{"formula": "the gas-phase ion-pair formation e⁻ + Mo(CO)(PF3) → Mo(CO)⁺ + PF3⁻ + e⁻", "xc": "PBE0-D3(BJ)//ωB97X-D3(BJ)", "remark": "not checked against measurements; a ground state's spin is unsure", "thermochemical threshold at 0 K [eV]": 8.23}
{"formula": "the gas-phase dissociative electron attachment e⁻ + GeF2Br → GeFBr⁻ + F", "xc": "CCSD(T)//ωB97X-D3(BJ)", "remark": "not checked against measurements", "thermochemical threshold at 0 K [eV]": 1.89}
{"formula": "gas-phase dissociative electron attachment e⁻ + In(MeCp)Me → In(MeCp)⁻ + CH3", "xc": "PBE0-D3(BJ)//ωB97X-D3(BJ)", "remark": "not checked against measurements", "thermochemical threshold at 0 K [eV]": 0.37}
{"formula": "gas-phase dissociative electron attachment e⁻ + HfCl2(OMe) → HfCl2 + OCH3⁻", "xc": "CCSD(T)//ωB97X-D3(BJ)", "remark": "not checked against measurements; spin-contaminated", "thermochemical threshold at 0 K [eV]": 3.73}
{"formula": "gas-phase dissociative ionization e⁻ + ZnCl2(NCMe) → ZnCl(NCMe)⁺ + Cl + 2 e⁻", "case": "NCMe: acetonitrile", "xc": "ωB97M-V//ωB97X-D3(BJ)", "remark": "not checked against measurements", "thermochemical threshold at 0 K [eV]": 10.38}
{"formula": "gas-phase dissociative ionization e⁻ + triaz → CH3CHNNNCH(CH3)2 + CH3⁺ + 2 e⁻", "case": "parent molecule: the neutral radical of the 1,3-diisopropyltriazenido ligand", "xc": "B2GP-PLYP-D3(BJ)//ωB97X-D3(BJ)", "remark": "not checked against measurements", "thermochemical threshold at 0 K [eV]": 10.75}
{"formula": "gas-phase dissociative ionization e⁻ + EtCOMe → CH3CH2C(O)CH2⁺ (rearranged) + H + 2 e⁻", "case": "parent molecule: 2-butanone", "xc": "r2SCAN-D4//ωB97X-D3(BJ)", "thermochemical threshold at 0 K [eV]": 10.69}
{"formula": "Cl⁻ + HfCl2(NC4H8)⁺ ion-pair channel of gas-phase HfCl3(NC4H8) under electron impact", "case": "ligand: pyrrolidino", "xc": "B2GP-PLYP-D3(BJ)//ωB97X-D3(BJ)", "remark": "not checked against measurements", "thermochemical threshold at 0 K [eV]": 8.48}
{"formula": "Br-atom loss on electron ionization of gaseous CHFClBr (products: CHFCl⁺ + Br + 2 e⁻)", "xc": "CCSD(T)//ωB97X-D3(BJ)", "thermochemical threshold at 0 K [eV]": 11.14}
{"formula": "electron ionization of gaseous Mo(CO)4(OH2) with neutral loss of Mo(CO)4 to leave H2O⁺ and 2 free electrons", "xc": "B2GP-PLYP-D3(BJ)//ωB97X-D3(BJ)", "remark": "not checked against measurements", "thermochemical threshold at 0 K [eV]": 13.46}
{"formula": "gas-phase dissociative ionization e⁻ + Al(EtCp)Me → Al(EtCp) + CH3⁺ + 2 e⁻", "xc": "r2SCAN-D4//ωB97X-D3(BJ)", "remark": "not checked against measurements", "thermochemical threshold at 0 K [eV]": 11.30}
{"formula": "F⁻ + TiO⁺ ion-pair channel of gas-phase TiOF under electron impact", "xc": "r2SCAN-D4//ωB97X-D3(BJ)", "remark": "not checked against measurements; an electronic state is unsure", "thermochemical threshold at 0 K [eV]": 9.57}